{"compound": "tetragonal LaVO4", "space_group": "I41/amd", "system": "K substituting for La, 1 in 6", "method": "hybrid DFT (HSE06)", "remark": "doubtful", "energy of substitution [eV]": 11.3}
{"compound": "ordered In₀.₇₅Al₀.₂₅P", "space_group": "I-42m", "system": "indium-site zinc (site 1 of 2), 1 in 12", "method": "hybrid DFT (HSE06)", "remark": "doubtful: it includes the strain energy of another functional's geometry", "energy of substitution [eV]": 1.2}
{"compound": "Fe3Si", "space_group": "Fm-3m", "system": "Ta substituting for Fe (next to 4 Fe and 4 Si), 1 in 24", "method": "r2SCAN+rVV10", "energy of substitution [eV]": 0.6}
{"compound": "FeAl3Si2", "space_group": "Pbcn", "system": "Ni substituting for Fe, 1 in 4", "method": "MS-B86bl", "remark": "doubtful", "energy of substitution [eV]": 0.2}
{"compound": "Ta₃B₄", "space_group": "Immm", "system": "tantalum-site copper (7-fold site), 1 in 15", "method": "DFT (r2SCAN)", "energy of substitution [eV]": 2.7}
{"compound": "SnGe", "space_group": "P-4m2", "system": "Si substituting for Sn (site 1 of 2), 1 in 16", "method": "DFT (r2SCAN)", "energy of substitution [eV]": 0.2}
{"compound": "Ge₂ZrTiO₆", "space_group": "R3m", "system": "germanium-site gallium (site 2 of 2), 1 in 6", "method": "DFT-LDA", "remark": "doubtful: it includes the strain energy of another functional's geometry", "energy of substitution [eV]": 0.8}
{"compound": "Ba₂Ca₂PBiO", "space_group": "I4mm", "system": "barium-site strontium (6-fold site), 1 in 10", "method": "DFT (r2SCAN)", "energy of substitution [eV]": 0.0}
{"compound": "CdZn3O4", "space_group": "Pmn21", "system": "Cu substituting for Cd, 1 in 4", "method": "DFT (PBEsol)", "energy of substitution [eV]": 1.8}
{"compound": "Cu₂CoSnSe₄", "space_group": "I-42m", "system": "tin-site germanium, 1 in 4", "method": "DFT-LDA", "energy of substitution [eV]": 0.2}
{"compound": "Ti₄GaC₂Se", "space_group": "P-6m2", "system": "titanium-site zirconium (site 2 of 2), 1 in 16", "method": "MACE-MPA-0 (machine-learned potential)", "energy of substitution [eV]": 0.0}
{"compound": "delta-WN", "system": "tungsten-site arsenic, 1 in 18", "method": "DFT (r2SCAN)", "energy of substitution [eV]": 2.2}